crystal	space group	method	Bader partial charge averaged over Ba sites [e]	Bader partial charge averaged over Zn sites [e]	Bader partial charge averaged over Sn sites [e]
BaZnSn3	I4mm, tetragonal	r2SCAN	1.28	-0.11	-0.39